compound & symmetry & system & theory & cell volume per atom [Å³ per atom] \\
\hline
Cu2PtNiAl4 & No. 42 & - & MACE-MPA-0 (machine-learned potential) & 13.2 \\
CuRhAl12 & R-3 & - & DFT-PBEsol & 15.3 \\
Pb4SnS3Se2 & No. 139 & - & DFT-PBEsol & 26.3 \\
Cu2Ga4S6IBr & P1 & at 1.5 GPa & CHGNet 0.3.0 (machine-learned potential) & 21.9 \\